Calculated properties

[HSE06 on r²SCAN geometries] Ni_i in a-SiN:H ([H] = 20 at.%), charge +3, Fermi level at mid-gap, mean over cells' lowest sites (remark: not checked against measurements; the glass is a bond-switching model; charge or spin leaves the guest in some cells; the guest binds to a flaw of the glass in some cells): solution energy relative to a free Ni atom = 1.62 eV
[PBE0-D3(BJ) on r²SCAN+rVV10 geometries] amorphous SiO2 of low density, one triplet O2 molecule, at one cell's lowest site, centred 3.13 Å from the nearest atom of the undisturbed glass, closest contact O to O 3.13 Å (remark: not checked against measurements; the glass is a bond-switching model; the search can miss sites where the gas takes an electron or reacts): binding energy of the dissolved species in the host (free gas as zero, negative if bound) = -0.21 eV
[r²SCAN] TiAl3 (space group I4/mmm), Co on Al's site, the lowest of the inequivalent sites (remark: not checked against measurements): heat of solution of cobalt (references: bulk Co and bulk Al) = 0.97 eV
[r²SCAN] HfC (space group Fm-3m), Cu on Hf's site (remark: not checked against measurements): heat of solution of copper (references: bulk Cu and bulk Hf) = 7.28 eV
[r²SCAN+rVV10 on r²SCAN geometries] extra magnesium atom in a bond-switched, ordinary-density glassy SiO₂ model, charge +2, Fermi level at mid-gap, mean over cells' lowest sites (remark: not checked against measurements; the glass is a bond-switching model): solution energy with respect to elemental bulk Mg = -0.24 eV, solution energy relative to a free Mg atom = -2.05 eV
[r²SCAN] CuAl₂ (space group No. 140), W_Cu defect, rich limits set by the pure elements or spontaneous vacancies, ignoring other compounds (remark: not checked against measurements): defect formation energy of dissolved W, Cu-rich chemical potentials, bulk W reference = 1.90 eV, defect formation energy of dissolved W, Al-rich chemical potentials, bulk W reference = 1.42 eV
[RPBE on r²SCAN geometries] amorphous W₃₆Si₁₄N₅₀ with one added Ir atom, relaxed from the largest voids, mean over sites (remark: not checked against measurements; a learned potential made the glass; the glass settled further at some sites): solution energy with respect to elemental bulk Ir = 0.69 eV
[r²SCAN+rVV10] Si₃N₄ glass, one Ne atom, at one cell's lowest site, centred 2.59 Å from the nearest atom of the undisturbed glass, closest contact Ne to N 2.63 Å (remark: not checked against measurements; a learned potential made the glass): binding energy of the dissolved species in the host (free gas as zero, negative if bound) = 0.13 eV, zero-point energy correction to the solution energy = 0.03 eV
[HSE06 on r²SCAN geometries] amorphous Si₄O₅N₂ with one added Y atom, charge 0, mean over cells' lowest sites (remark: not checked against measurements; a learned potential made the glass; an electronic state is unsure): solution energy relative to a free Y atom = -5.57 eV
[HSE06 on r²SCAN geometries] an extra Be atom in amorphous SiO2, charge +1, Fermi level at mid-gap, mean over cells' lowest sites (remark: not checked against measurements; a learned potential made the glass; charge or spin leaves the guest in some cells): solution energy relative to a free Be atom = -2.61 eV
[r²SCAN on r²SCAN+rVV10 geometries] organosilicate glass (SiCOH) with CH3/Si = 1 (Si₂₂C₂₂O₃₃H₆₆ model), one N2 molecule, at one cell's lowest site, centred 2.16 Å from the nearest atom of the undisturbed glass, closest contact N to H 2.58 Å (remark: not checked against measurements; the glass is a bond-switching model): binding energy of the dissolved species in the host (free gas as zero, negative if bound) = 0.04 eV
[PBEsol on rescaled r²SCAN geometries] AuAl2 (space group Fm-3m), interstitial Cl, most stable site, Cl taken from HCl with release of H2 (remark: not checked against measurements): solution energy without ZPE correction = 3.14 eV, ΔE_sol (with r2SCAN ZPE correction) = 3.11 eV
[optB86b-vdW on r²SCAN geometries] Ta (space group No. 229), Mo_Ta defect (remark: not checked against measurements): Mo defect formation energy (reference: elemental bulk Mo) = -0.33 eV
[r²SCAN+rVV10 on r²SCAN geometries] a-SiOₓ, x = 1.5, with a single Mo interstitial, charge +1, Fermi level at mid-gap, mean over cells' lowest sites (remark: not checked against measurements; the glass is a bond-switching model; the glass settled further in some cells): solution energy with respect to elemental bulk Mo = 4.06 eV, solution energy relative to a free Mo atom = -1.92 eV
[r²SCAN+rVV10 on rescaled r²SCAN geometries] Ni₃Si (space group No. 221), Fᵢ defect, most stable site, F next to 1 Si and 3 Ni, F taken from HF with release of H2 (remark: not checked against measurements): solution energy without ZPE correction = 4.53 eV, ΔE_sol (with r2SCAN ZPE correction) = 4.49 eV
[r²SCAN] amorphous AlN with one added Zn atom, charge +2, Fermi level at mid-gap, mean over cells' lowest sites (remark: not checked against measurements; a learned potential made the glass): solution energy with respect to elemental bulk Zn = 1.64 eV, solution energy relative to a free Zn atom = 0.16 eV